First-principles data

Formula & Symmetry & System & Functional & Largest shift of a host atom [Å] \\
\hline
alpha-NaH2N & Fddd & neutral Na interstitial, 32-atom cell & r2SCAN & 1.109 \\